Computed values

At the r²SCAN on HSE06 geometries level, a Sc–O defect pair (Sc(Si)–O(i)) in 4H-silicon carbide [P6_3mc] (4H polytype, charge 0, spin 1/2, on the quasi-cubic site of Si, about Cs symmetry, nucleus: Sc with 1 O at 2.03 Å and 5 C at 2.08 to 2.77 Å, part of the defect, 2.42 Å from the atom with the most spin) (remark: transition-metal guests' couplings missed their lab check) shows an isotropic ⁴⁵Sc hyperfine coupling constant A_iso of -19.6 MHz and a ⁴⁵Sc dipolar hyperfine coupling constant T (A∥ = a_iso + 2T) of 5.71 MHz.